DFT results

* gas-phase dissociative electron attachment e⁻ + MoCp(OMe)2 → MoCp(OMe) + OCH3⁻: r2SCAN-D4//ωB97X-D3(BJ) (remark: not checked against measurements) reaction threshold energy from thermochemistry at 0 K 1.80 eV
* formation of the CO⁺/Rh(CO)2(NO)⁻ ion pair in electron collisions with free Rh(CO)3(NO) molecules: r2SCAN-D4//ωB97X-D3(BJ) (remark: not checked against measurements; the double hybrid and the other functionals disagree) reaction threshold energy from thermochemistry at 0 K 12.94 eV
* the gas-phase ion-pair formation e⁻ + GeH2(OH2) → GeH2⁻ + H2O⁺ + e⁻: PBE0-D3(BJ)//ωB97X-D3(BJ) (remark: not checked against measurements) reaction threshold energy from thermochemistry at 0 K 11.76 eV
* gas-phase DEA reaction SiOClBr + e⁻ → SiOBr⁻ + Cl: r2SCAN-D4//ωB97X-D3(BJ) (remark: not checked against measurements) reaction threshold energy from thermochemistry at 0 K 1.15 eV
* polar dissociation of an isolated SiHFBrI molecule to SiFBrI⁺ and H⁻ by electron impact: r2SCAN-D4//ωB97X-D3(BJ) (remark: not checked against measurements) reaction threshold energy from thermochemistry at 0 K 10.75 eV
* gas-phase EI fragmentation pathway TiCl3(NH2) + e⁻ → [TiCl3]⁺ + NH2 + 2e⁻: ωB97M-V//ωB97X-D3(BJ) (remark: not checked against measurements) reaction threshold energy from thermochemistry at 0 K 12.38 eV
* process NbF2Cl2(g) + e⁻ → NbFCl2(g) + F⁺(g) + 2e⁻: CCSD(T)//ωB97X-D3(BJ) (remark: not checked against measurements) reaction threshold energy from thermochemistry at 0 K 22.88 eV
* gas-phase dissociative ionization e⁻ + SiCl4(PMe3) → SiCl3(PMe3) + Cl⁺ + 2 e⁻: PBE0-D3(BJ)//ωB97X-D3(BJ) (remark: not checked against measurements) reaction threshold energy from thermochemistry at 0 K 17.05 eV
* gas-phase ion-pair formation e⁻ + SiHMeCl2 → SiHCl2⁻ + CH3⁺ + e⁻: B2GP-PLYP-D3(BJ)//ωB97X-D3(BJ) (remark: not checked against measurements) reaction threshold energy from thermochemistry at 0 K 11.40 eV
* gas-phase ion-pair formation e⁻ + SiH(vinyl) → Si(vinyl)⁺ + H⁻ + e⁻: B2GP-PLYP-D3(BJ)//ωB97X-D3(BJ) (remark: not checked against measurements) reaction threshold energy from thermochemistry at 0 K 9.39 eV
* gas-phase dissociative electron attachment e⁻ + Te(NMe2)2 → Te(NMe2)⁻ + NMe2: CCSD(T)//ωB97X-D3(BJ) (remark: not checked against measurements) reaction threshold energy from thermochemistry at 0 K 0.18 eV
* polar dissociation of an isolated CF3NO molecule by electron impact to isomerized CF3N⁺ and O⁻, parent molecule: trifluoronitrosomethane: r2SCAN-D4//ωB97X-D3(BJ) (remark: not checked against measurements) reaction threshold energy from thermochemistry at 0 K 14.41 eV
* gas-phase DEA reaction Y(SiH3)Cl2 + e⁻ → Y(SiH3)Cl⁻ + Cl: r2SCAN-D4//ωB97X-D3(BJ) (remark: not checked against measurements) reaction threshold energy from thermochemistry at 0 K 3.97 eV
* gas-phase dissociative electron attachment e⁻ + EtC≡CEt → CH3CHCCCH2CH3 + H⁻, parent molecule: 3-hexyne: CCSD(T)//ωB97X-D3(BJ) (remark: not checked against measurements) reaction threshold energy from thermochemistry at 0 K 3.02 eV
* gas-phase ion-pair formation e⁻ + GaMe3(AsH3) → GaMe3⁻ + AsH3⁺ + e⁻: PBE0-D3(BJ)//ωB97X-D3(BJ) (remark: not checked against measurements) reaction threshold energy from thermochemistry at 0 K 10.09 eV
* gas-phase electron-impact dissociative ionization Ir(PF3) + e⁻ → Ir⁺ + PF3 + 2e⁻: PBE0-D3(BJ)//ωB97X-D3(BJ) (remark: not checked against measurements; a ground state's spin is unsure) reaction threshold energy from thermochemistry at 0 K 11.42 eV
* SH⁻ formation from ScCl2(SH) by gas-phase DEA with loss of neutral ScCl2: B2GP-PLYP-D3(BJ)//ωB97X-D3(BJ) (remark: not checked against measurements) reaction threshold energy from thermochemistry at 0 K 1.92 eV
* the gas-phase ion-pair formation e⁻ + TMDSO → CH3SiH(O)CH3⁻ + SiHMe2⁺ + e⁻, parent molecule: 1,1,3,3-tetramethyldisiloxane: B2GP-PLYP-D3(BJ)//ωB97X-D3(BJ) (remark: not checked against measurements) reaction threshold energy from thermochemistry at 0 K 9.41 eV
* gas-phase DEA reaction HOCl + e⁻ → ClO⁻ + H: PBE0-D3(BJ)//ωB97X-D3(BJ) (remark: not checked against measurements) reaction threshold energy from thermochemistry at 0 K 1.74 eV
* gas-phase dissociative electron attachment e⁻ + GeMe3(OPh) → GeMe3 + OPh⁻: PBE0-D3(BJ)//ωB97X-D3(BJ) (remark: not checked against measurements) reaction threshold energy from thermochemistry at 0 K 1.06 eV
* the gas-phase ion-pair formation e⁻ + IrI4 → IrI3⁺ + I⁻ + e⁻: B2GP-PLYP-D3(BJ)//ωB97X-D3(BJ) (remark: not checked against measurements; a ground state's spin is unsure) reaction threshold energy from thermochemistry at 0 K 7.16 eV
* gas-phase dissociative electron attachment e⁻ + Ru(allyl)Br(CO) → Ru(allyl)Br⁻ + CO: B2GP-PLYP-D3(BJ)//ωB97X-D3(BJ) (remark: not checked against measurements) reaction threshold energy from thermochemistry at 0 K 0.49 eV
* gas-phase negative-ion formation process CoCl + e⁻ → Cl⁻ + Co: B2GP-PLYP-D3(BJ)//ωB97X-D3(BJ) (remark: not checked against measurements; the double hybrid and the other functionals disagree; spin-contaminated; an electronic state is unsure) reaction threshold energy from thermochemistry at 0 K -0.27 eV
* the gas-phase dissociative ionization e⁻ + MoSCl2 → MoSCl + Cl⁺ + 2 e⁻: r2SCAN-D4//ωB97X-D3(BJ) (remark: not checked against measurements) reaction threshold energy from thermochemistry at 0 K 17.25 eV